DFT results

crystal; symmetry; method; hole mass (harmonic mean over directions) [m_e]
Ag2PdBr4; P4/mmm; RPBE; 1.394